Calculated properties

Compound, System, Functional, Remark, Result
β-Si3N4(0001) with 6.0 OH and 6.0 NH per nm², "etch step (*N)Si(OH)3 + H2O(g) → *NH + Si(OH)4(g) (H2O breaking the last Si-N back bond, with a neighbouring group of the surface as the proton's relay; once the site has reacted with 2 H2O), 1.50 nm² cell", RPBE//r²SCAN+rVV10, "not checked against measurements; a better way to the gas may need less; the reference surface relaxed to a lower form; the surface is metastable, as it has a lower form", desorption energy of the gas-phase product 0.27 eV
"OH-terminated a-SiO2, 4.1 OH/nm²", "etch step (*O)2Si(OH)2 + H2O(g) + H2O(g) → (*O)Si(OH)3 + *OH + H2O(g) (H2O breaking the Si-O back bond, with a second H2O as the proton's relay), one Si at the site coordinated before the step to O at 1.60, 1.63, 1.64 and 1.64 Å, 1.45 nm² simulation cell", r²SCAN+rVV10, "not checked against measurements; a better way to the gas may need less; one patch of a glass that a learned potential made; one site of one small amorphous model; the surface is metastable, as it has a lower form", product desorption energy 0.76 eV